Within r2SCAN+rVV10, lone manganese atom on a free-standing one-layer 1T-ZrS2 membrane with one missing S atom in the top face (where it lands from above) (remark: the spin state depends on the k-mesh) is found to have a Hirshfeld atomic spin moment, Mn of 4.40 μ_B and a total spin moment M_tot of 3 μ_B.
lone manganese atom on a free-standing one-layer 1T-HfS2 membrane with one missing S atom in the top face (where it lands from above) was studied in r2SCAN+rVV10 (remark: the spin state depends on the k-mesh), where its Hirshfeld atomic spin moment, Mn equals 4.33 μ_B and its total spin moment M_tot equals 3 μ_B.
one Mn atom on free-standing pristine graphene (at the transition state for passing through) was studied in r2SCAN+rVV10 (remark: the spin state depends on the k-mesh), where its Hirshfeld atomic spin moment, Mn equals 1.86 μ_B and its total spin moment M_tot equals 1 μ_B.
Mn adatom on a free-standing 1T-HfSe2 monolayer with a nearest-neighbour Se divacancy across the layer, one vacancy in the top and one in the bottom face (at the transition state for passing through) was studied in r2SCAN+rVV10 (remark: the spin state depends on the k-mesh; the top is a crossing of two electronic states), where its Hirshfeld atomic spin moment, Mn equals 3.54 μ_B and its total spin moment M_tot equals 3 μ_B.
lone manganese atom on a free-standing one-layer 1T-PtSe2 membrane with one missing Se atom in the top face (at the transition state for passing through) was studied in r2SCAN+rVV10 (remark: the spin state depends on the k-mesh; the top is a crossing of two electronic states), where its Hirshfeld atomic spin moment, Mn equals 4.05 μ_B and its total spin moment M_tot equals 5 μ_B.